Calculated properties

When a Ga-on-Hf substitution paired with a W-on-Hf substitution in HfZrO4 [Pc, no. 7] (polar orthorhombic phase, Hf and Zr in alternate (001) planes, charge -2, spin 3/2, about C1 symmetry, nucleus: W with 6 O at 2.05 to 2.20 Å, part of the defect and with the most spin) is calculated with DD-PBE0 on HSE06 geometries (remark: transition-metal guests' couplings missed their lab check; the orbital term is left out, and may be large; the isotropic part lacks core polarization), the axial part b of the tungsten-183 hyperfine interaction (A∥ = a_iso + 2b) is -2.99 MHz.